Task: estimate the r2SCAN+rVV10 result for aluminum vanadate (AlVO4) [P2/c].
Answer: density 4.34 g/cm³, energy above competing phases 32 meV/atom and cohesive energy 6.20 eV/atom

Task: estimate the r2SCAN+rVV10 result for potassium tantalum niobium oxide (KTaNbO5) [Amm2].
Answer: density 6.59 g/cm³, energy above competing phases 61 meV/atom, cohesive energy 6.65 eV/atom and states at Fermi level 0.19 per eV per atom

Task: estimate the r²SCAN result for praseodymium scandium gallium oxide (Pr3Sc2Ga3O12) [Ia-3d].
Answer: density 5.80 g/cm³ and energy above competing phases -39 meV/atom

Task: estimate the r2SCAN+rVV10 result for CsICl [I4/mmm].
Answer: density 3.74 g/cm³ and cohesive energy 2.73 eV/atom

Task: estimate the r²SCAN result for hafnium carbodiimide (Hf(CN2)2) [C2/m].
Answer: density 4.71 g/cm³, energy above competing phases 116 meV/atom and cohesive energy 6.36 eV/atom

Q: What does r2SCAN+rVV10 give for Sr2GaGeN [P21/m]?
A: The density is 4.78 g/cm³, the energy above competing phases is -53 meV/atom and the cohesive energy is 4.00 eV/atom.

Q: What does r²SCAN give for Bi2MgGeTe5 [P3m1]?
A: The density is 6.61 g/cm³ and the cohesive energy is 2.75 eV/atom.

Task: estimate the r2SCAN+rVV10 result for Cs2Hg3Ge2S8 [P-1].
Answer: density 5.06 g/cm³, energy above competing phases -1 meV/atom and cohesive energy 3.10 eV/atom